First-principles data

Calculations on the (010) surface of Pb2CdSeTe2 (Imm2) (6.2 Å film) with DFT-PBEsol yield an ionization energy of 4.4 eV.
Calculations on neutral interstitial cesium (Cs(i)) in Mo2FeCsO8 (P-3, #147) (36-atom supercell, elemental reference states) with DFT-PBEsol (remark: not the ground state) yield a formation energy of -2.1 eV.
With DFT-PBEsol, we obtain for a neutral Ge vacancy (site 2 of 5) in Ti4GaGe7 (C2) (48-atom cell) a density of states within about 0.4 eV of the Fermi level of 0.391 states/eV per atom.
Calculations on SnHgAgCuS2Se2 (P1, #1) with DFT-HSE06 (remark: doubtful: it includes the strain energy of another functional's geometry) yield an energy of mixing from Cu2HgSnS2Se2 and Ag2HgSnS2Se2 in the P1 structure of 7.072 meV/atom.
Calculations on a CoLaSrH6(110) slab (F-43m, #216) (slab thickness = 10.3 Å) with DFT-r2SCAN yield a calculated band gap of 0.0 eV.
With HISS+SOC, we obtain for an ordered Mg0.5Hg0.5Te(100) slab (Pmn2_1, #31) (slab thickness = 4.6 Å) a calculated band gap of 2.8 eV.
Calculations on Al3Zr12Mg (P4/mmm, #123) with DFT-r2SCAN yield a density of states within about 0.4 eV of the Fermi level of 0.842 states/eV per atom.
Calculations on a RbFrO4(010) slab (C2/m, #12) (slab thickness = 4.3 Å) with HSEsol (remark: doubtful: it includes the strain energy of another functional's geometry) yield a surface energy of 0.2 J/m2.
Calculations on a RhLaMgSi2(100) slab (I-4m2, #119) (slab thickness = 10.3 Å) with HISS yield a density of states within about 0.2 eV of the Fermi level of 0.438 states/eV per atom.
With r2SCAN+SOC, we obtain for molybdenum at the tungsten position (Mo(W)) (15-fold site) in FeW3B3 (Cmcm, #63) (1/18 substitution) a density of states within about 0.4 eV of the Fermi level of 0.493 states/eV per atom.
With HSE03, we obtain for ScLuMgB6 (P-6m2, #187) a calculated band gap of 0.0 eV.
Calculations on a neutral titanium-on-manganese antisite defect (Ti(Mn)) in SnMn4Ti (F-43m, #216) (24-atom supercell) with DFT-PBEsol yield a density of states within about 0.4 eV of the Fermi level of 1.151 states/eV per atom, a spin polarisation near the Fermi level of 24.05 %, a net spin moment of the cell of 7.875 μB and a largest spin moment on one atom of 0.841 μB.
With PET-OMat-S+D3(BJ) (machine-learned potential), we obtain for TiBr2 (Cm, #8) a volume of 22 Å³/atom.
Calculations on CaGa2Sn (Pnma) with DFT-PBEsol yield a bulk modulus of 44 GPa.
Calculations on orthorhombic SnZnN2 (Pna2_1, #33) with DFT-HSE06 yield a calculated smallest direct gap of 1.342 eV.
Calculations on Cd substituting for In in HInO2 (P213) (1 in 8) with PET-OMat-S (machine-learned potential) yield a substitution energy of 2.1 eV.
Calculations on a neutral Cu-on-Te antisite in a sheet of Cu2TeCl6 (36-atom cell) with GAM yield a net spin moment of the cell of 1 μB and a largest spin moment on one atom of 0.412 μB.
Calculations on tellurium at the vanadium position (Te(V)) in gurimite (V2Ba3O8) (25% Te doping) with DFT-PBEsol (remark: doubtful) yield a net spin moment of the cell of 0.200 μB and a largest spin moment on one atom of 0.052 μB.
With DFT-HSE06, we obtain for a Rb2TeCl6(101) slab (I4/m, #87) (slab thickness = 17.7 Å) a surface energy of 0.1 J/m2.
Calculations on In2CdAlAg4La2 (P4mm, #99) with DFT-PBEsol (remark: doubtful: the cell and its end members may not have kept one structure) yield an energy of mixing from LaAg2AlIn and LaAg2CdIn in the P4/mmm structure of 1.982 meV/atom.
With HISS, we obtain for a neutral palladium monovacancy (V(Pd)) (site 7 of 7) in Pd13Pt3 (Amm2, #38) (32-atom supercell) a density of states within about 0.4 eV of the Fermi level of 1.001 states/eV per atom.
Calculations on an AlN(110) slab (P4_2/mnm, #136) (slab thickness = 5.6 Å) with DFT-r2SCAN yield an electron affinity of 3.9 eV. Experiment gives AlN (phase not stated) an electron affinity of 1.9 eV (clean surface, approximate).
Calculations on germanium at the aluminum position (Ge(Al)) in Heusler AlCu2Ti (1/8 substitution) with mBEEF yield a density of states within about 0.4 eV of the Fermi level of 0.427 states/eV per atom.
Calculations on an ordered Cd0.5Zn0.5S(010) slab (Cm, #8) (slab thickness = 7.9 Å) with HISS yield an ionization energy of 7.0 eV.
With DFT-r2SCAN, we obtain for fluorine at the oxygen position (F(O)) (site 4 of 12) in PdBaI4O12 (P1, #1) (4.17% F doping) a net spin moment of the cell of 1 μB.
Calculations on tin at the lead position (Sn(Pb)) in PbCaSr (Pnma, #62) (1/8 substitution) with DFT-HSE06 (remark: doubtful: it includes the strain energy of another functional's geometry) yield a substitution energy of -0.2 eV.
Calculations on a neutral ruthenium-on-gallium antisite defect (Ru(Ga)) (next to 3 Ru and 6 Sc) in GaRuSc (P-62m, #189) (27-atom supercell, elemental reference states) with r2SCAN+SOC (remark: doubtful: it includes the strain energy of another functional's geometry) yield a formation energy of 1.6 eV.
With DFT-PBEsol, we obtain for gold at the platinum position (Au(Pt)) in SnPtHf6 (Pm-3, #200) (1/4 substitution) a substitution energy of 0.8 eV.
Calculations on zinc at the copper position (Zn(Cu)) (next to 2 Co, 6 Cu and 4 Ni) in Cu2NiCo (P2/m, #10) (12.5% Zn doping) with DFT-PBEsol yield a lattice constant a of 4.313 Å, a lattice constant b of 2.460 Å, a lattice constant c of 4.366 Å, a mean distance from the doped site to its 12 nearest neighbours of 2.496 Å and a change in volume per atom of 0.681 %.
Calculations on Cd substituting for Ga (6-fold site) in Ga2GeO5 (Pnnm) (1 in 8) with GAM yield a substitution energy of 3.8 eV.
Calculations on a neutral indium-on-palladium antisite defect (In(Pd)) in In2PdRh3Y2 (P3m1, #156) (32-atom supercell, elemental reference states) with DFT-r2SCAN yield a formation energy of 0.4 eV.
Calculations on the (100) surface of Cu2SnTe3 (Imm2) (4.3 Å film) with DFT (LDA) yield an ionization energy of 4.8 eV.